Computed values

HSE06 hybrid DFT predicts that the H–C complex (Hᵢ–C_N) in h-BN (at the measured lattice, charge -1, spin 1/2, about C3v symmetry, nucleus: B with 3 N at 1.48 Å and 1 H at 1.55 Å, 1.55 Å from the atom with the most spin) (remark: this charge is never the stable one; in a test radical the isotropic part was over 25% off the all-electron value) has a ¹¹B Fermi contact term A_iso of 71.1 MHz and a dipolar hyperfine coupling T of ¹¹B (A∥ = a_iso + 2T) of 21.7 MHz.